DFT results

According to LDA, Al5PBi2Sb2 [R3m] (+1.6% biaxial strain in the (0001) plane) has a lowest q = 0 optical phonon frequency ν_opt (minus sign if imaginary) of 30.73 cm⁻¹.

According to rSCAN, monoclinic BaOBr [C2/m, #12] (remark: doubtful: it includes the strain energy of another functional's geometry) has a formation energy per atom of -2.25 eV per atom.

According to r²SCAN, CsIrSe2 [P-3m1] has an average volume per atom of 25.8 Å³ per atom.

At the EAM (force field) level, tetragonal PtCu2Al [P4/mmm, #123] (remark: doubtful: it relaxed to a cell whose proportions differ from the given one's by over 8%) shows a lowest q = 0 optical phonon frequency ν_opt (minus sign if imaginary) of 122.4 cm⁻¹.